First-principles data

Formula	Space group	System	Method	Remark	Result
Cu4Mo	I4/mmm, #139	(110) face, 5.4 Å film	PBEsol	-	work function φ 4.6 eV
PtCuF6	P-31c, #163	neutral interstitial Cu (Cu(i)), 48-atom cell	r²SCAN	doubtful: the cells may differ in a second way, such as a distortion that only some of them made, so their differences needn't come from the stated change	DOS within ~0.4 eV of EF 0.280 states/eV per atom
AlB7N4P4	Cm, #8	-	MACE-MPA-0 (machine-learned potential)	doubtful: it includes the strain energy of another functional's geometry	ΔHf -0.3 eV atom⁻¹
RhNi2Zn3	P4/mmm	Co substituting for Ni, 1 in 8	PBEsol	-	DOS within ~0.4 eV of EF 0.479 states/eV per atom